First-principles data

Crystal	Symmetry	Method	Remark	Highest optical phonon frequency at Γ [cm-1]
AgAuSr	No. 187	optB88-vdW	without LO-TO splitting	144